a free-standing (001) film of 6 cation layers cut from monoclinic (P21/c) ZrO2, 2×1 cell, bare, doped with 1 Al for Zr and 1 F for O per 54 Å² cell, dopants in the second cation layer by one-shot HSE06 on r²SCAN+rVV10 orbitals and geometries (remark: not checked against measurements) → solution energy (taking up corundum and HF and giving off monoclinic ZrO2 and H2O) -0.292 eV per Al